Calculated properties

Formula & Symmetry & Method & Remark & Mixing energy relative to GeSiN$_2$O and TiSiN$_2$O in the Cc structure [meV atom⁻¹] \\
\hline
TiGeSi$_2$N$_4$O$_2$ & #1 & r²SCAN0 & doubtful: it includes the strain energy of another functional's geometry & 10.15 \\